Simulation summary

V2CTe (P63/mmc) was studied in PET-MAD-S 1.6 (machine-learned potential), where its modulus of rigidity (Hill average) equals 72.28 GPa, its VRH-averaged elastic modulus E equals 187.7 GPa, its elastic stiffness coefficient c11 equals 271.2 GPa, its elastic stiffness coefficient c12 equals 161.8 GPa, its elastic stiffness coefficient c13 equals 59.43 GPa and its elastic stiffness coefficient c33 equals 299.5 GPa.
BaCaGeS4 (P21/m) (-3% uniaxial strain along [100], other dimensions held) was studied in r²SCAN, where its calculated minimum vertical band gap equals 3.103 eV.
the Hf-Rh-Pb compound Hf6RhPb2 (P-62m) was studied in r²SCAN, where its atomic volume equals 21.5 A^3/atom.
Within HSE06, Ca3SrPo4 (Pm-3m) ((110) in-plane biaxial strain of +1.5%, no out-of-plane cell relaxation) is found to have a calculated band gap of 2.17 eV.
Within PET-OMAD-S (machine-learned potential), W5Ta (P4/mmm) (-1% biaxial strain in the (001) plane) is found to have a strain-induced change in total energy of 4.176 meV atom⁻¹ and a direction-averaged in-plane stress σip (positive for tension) of -4.249 GPa.
Within PBEsol, Cd5Cu (Cmmm) (remark: doubtful: the k-mesh, or the interpolation on it, may be too coarse) is found to have a N(E) within ~0.2 eV of EF of 0.351 states/eV per atom.
Within r²SCAN, Cs2NaTiCl6 (cesium sodium titanium chloride) (Fm-3m) (pressurized to 6 GPa) is found to have an atomic volume of 24.0 A^3/atom.
ScGe2 (scandium germanide) (Cmcm) ([100]–[001] shear strain: +3.38%) was studied in HSE06, where its N(E) within ~0.2 eV of EF equals 0.318 states/eV per atom, its strain-induced change in total energy equals 5.440 meV atom⁻¹ and its shear stress equals 2.899 GPa.
Ru2Co2Cu2AlGa (P4mm) was studied in PBEsol+SOC, where its total magnetic moment per atom equals 0.41 μB per atom.
Within PBEsol, the La-Ru-Pb compound La3Ru2Pb3 (C2/m) is found to have a Debye temperature from elastic constants of 198.1 K.
Within rVV10, C23H11F5O2S2 (P-1) (remark: without LO-TO splitting) is found to have a highest-frequency Γ mode without LO–TO splitting of 3181 cm-1.
Within r²SCAN, an atomically thin sheet of Pb2SSe (remark: doubtful) is found to have a conduction-band effective mass of 0.16 mₑ.
Within PBEsol, Sr2Cu3O5 (Cmmm) is found to have an atomic volume of 12.9 A^3/atom.
SrS3 (strontium sulfide) (Aea2) was studied in SevenNet-l3i5 (machine-learned potential) (remark: doubtful: it relaxed to a cell whose proportions differ from the given one's by over 8%), where its atomic volume equals 26.0 A^3/atom.
K2LiGaF6 (potassium lithium gallium fluoride) (Fm-3m) (pressurized to 10 GPa) was studied in PBEsol+D3(BJ) (remark: doubtful), where its hole effective mass mh* harmonically averaged over directions equals 2.245 mₑ.
Within PBEsol, BaAl2Sn2O8 (P-3) (remark: without LO-TO splitting) is found to have a highest-frequency Γ mode without LO–TO splitting of 984 cm-1.